Computed values

Q: What does DSH give for a neutral P vacancy (site 1 of 2) in B3P2As (space group P3m1) (24-atom cell) (remark: doubtful: the cell, or its vacuum, may be too small for this result)?
A: The calculated largest energy gap near the Fermi level is 1.673 eV, the calculated HOMO-LUMO gap is 1.673 eV, the cell spin magnetic moment is 1 μB and the highest spin magnetic moment among all atomic sites is 0.336 μB.

Task: estimate the HSE06+D3(BJ) result for N substituting for Se (next to 2 Pd and 1 Sn) in PdSnSe4 (space group C2/m) (1 in 24).
Answer: calculated largest energy gap near the Fermi level 0.215 eV, calculated HOMO-LUMO gap 0.215 eV, cell spin magnetic moment 1 μB and highest spin magnetic moment among all atomic sites 0.752 μB

Q: What does WC give for Ca2SnO4 (space group Pbam)?
A: The calculated largest energy gap near the Fermi level is 2.830 eV and the calculated HOMO-LUMO gap is 2.830 eV.
Experimentally, it has a band gap of 5.05 eV.

Q: What does DFT-PBEsol give for Ga on the Zn site in ordered Mg0.5Zn0.5O (space group P4/nmm) (1 out of 8)?
A: The calculated largest energy gap near the Fermi level is 1.635 eV and the calculated HOMO-LUMO gap is 0.000 eV.
Measurements on Mg0.5Zn0.5O (alloy) find a band gap of 4.5 eV (film, metastable solid solution).

Task: estimate the DFT (LDA) result for SiC (space group P3m1).
Answer: calculated largest energy gap near the Fermi level 1.692 eV and calculated HOMO-LUMO gap 1.692 eV
In experiments on SiC (phase not stated), the band gap is 2.3 eV (298 K, one of two polymorphs).

Task: estimate the RS-DDH result for Ir on the Sr site in SrCu2O2 (space group I4_1/amd) (25% Ir-doped) (remark: doubtful: the moment doesn't fit the electron count, so bands are partly filled on this k-mesh).
Answer: calculated largest energy gap near the Fermi level 1.023 eV, calculated HOMO-LUMO gap 0.000 eV, cell spin magnetic moment 2.5 μB and highest spin magnetic moment among all atomic sites 1.711 μB
In the lab, undoped SrCu2O2 (tetragonal, I41/amd) shows an optical gap of 3.3 eV (direct, approximate).

Q: What does DFT-HSE06 give for stannite Cu2HgSnSe4 (space group I-42m)?
A: The calculated largest energy gap near the Fermi level is 0.359 eV and the calculated HOMO-LUMO gap is 0.359 eV.
Experiment gives Cu2HgSnSe4 (I-42m) a band gap of 0.17 eV (tetragonal).

Task: estimate the HISS result for In7P5Sb2 (space group Cm) (remark: doubtful: the cell isn't fully relaxed).
Answer: calculated largest energy gap near the Fermi level 0.397 eV and calculated HOMO-LUMO gap 0.397 eV

Q: What does DFT-HSE06 give for AuGaS2 (space group Cc)?
A: The calculated largest energy gap near the Fermi level is 2.356 eV and the calculated HOMO-LUMO gap is 2.356 eV.

Task: estimate the r2SCANh result for ordered W0.25Mo0.75Se1.5Te0.5 (space group Imm2).
Answer: calculated largest energy gap near the Fermi level 1.306 eV and calculated HOMO-LUMO gap 1.306 eV

Task: estimate the AM05 result for Nb on the In site in delafossite CuInO2 (space group R-3m) (14.3% Nb-doped) (remark: doubtful: the moment doesn't fit the electron count, so bands are partly filled on this k-mesh).
Answer: calculated largest energy gap near the Fermi level 0.472 eV and calculated HOMO-LUMO gap 0.000 eV

Q: What does DFT-PBEsol give for Be on the Pb site in rock salt PbSe (1 out of 16)?
A: The calculated largest energy gap near the Fermi level is 0.274 eV and the calculated HOMO-LUMO gap is 0.274 eV.
Measurements on undoped PbSe (cubic, Fm-3m) find a band gap of 0.27 eV (300 K).